DFT results

Calculations on Sc3PbB [Pm-3m] with r2SCAN yield an enthalpy of formation of -0.6 eV per atom.
With r2SCAN, we obtain for Cs2LiInF6 [Fm-3m] an enthalpy of formation of -3.0 eV per atom.
Calculations on Y2HTe2 [P-6m2, No. 187] with LDA yield an enthalpy of formation of -1.4 eV per atom.
With HSE06, we obtain for Li3CrO4 (lithium chromate(V)) [Pmn21, No. 31] an enthalpy of formation of -2.0 eV per atom.
Calculations on Lu2B2N [R-3m, No. 166] (without spin polarization) with r2SCAN yield an enthalpy of formation of -1.2 eV per atom.
With r2SCAN, we obtain for CsRbK2(O2)2 [P-3m1] an enthalpy of formation of -1.1 eV per atom.
Calculations on K2TaO2(PO4) [Pnma] with r2SCAN+rVV10 yield an enthalpy of formation of -2.7 eV per atom.
Calculations on CsW4S8 [P-1, No. 2] with r2SCAN yield an enthalpy of formation of -0.9 eV per atom.